First-principles data

- PbMg5S3Se3 in Cm, at 8 GPa: r2SCAN hole effective mass (harmonic mean over directions) 0.836 m_0
- cubic strontium titanate in No. 221, +1% biaxial strain in the (001) plane: PBEsol calculated density 5.080 g/cm^3, average nearest-neighbour interatomic distance 2.114 Å, minimum first-shell coordination distance d_min of Sr 2.761 Å, largest Sr–ligand distance in the first coordination shell 2.782 Å, out-of-plane strain normal to (001) -0.572 %; vs measured: unstrained SrTiO3 (Pm-3m): density 5.122 g/cm³ (293 K)
- ordered GaTe0.5Se0.5 in No. 186: LDA (remark: without LO-TO splitting) highest optical phonon frequency at Γ 296 cm^-1
- InSbSTe2 in No. 160: PBE+D3(BJ) formation energy -0.27 eV per atom
- HfTi2N3 in P21/m: PBE+SOC V/N 10.4 Å^3/atom
- cadmium chromium sulfide thiospinel, spins alternating (001) planes: PBEsol+U calculated minimum direct band gap 1.666 eV
- ZrRe2O8, ultrathin sheet: PBEsol (remark: doubtful) average nearest-neighbour interatomic distance 1.796 Å, vertical height h between the lowest and highest atoms 7.091 Å, ⟨d⟩ from the Re site to its 4 NNs 1.780 Å
- Ti2CoCu in No. 99: PBEsol total magnetic moment per atom 0.14 Bohr magnetons per atom